First-principles data

[r2SCAN+rVV10] Ag2BeGeTe4 [I-4]: bulk elastic modulus = 51 GPa
[r2SCAN] CoNi8 [I4/mmm, No. 139]: bulk elastic modulus = 223 GPa
[r2SCAN] Tl2RuO4 [Pnma, No. 62]: bulk elastic modulus = 24 GPa
[r2SCAN] Gd2Mo4O15 [P-1, No. 2]: bulk elastic modulus = 63 GPa
[r2SCAN+rVV10] BiZn4Sb7O16 [Pm, No. 6]: bulk elastic modulus = 59 GPa
[r2SCAN] Na5Tb4Si4O16F [I-4, No. 82]: bulk elastic modulus = 117 GPa
[r2SCAN] Ba2Ge [Pnma, No. 62]: bulk elastic modulus = 24 GPa
[r2SCAN] Zn2SiS2 [Imm2, No. 44]: bulk elastic modulus = 75 GPa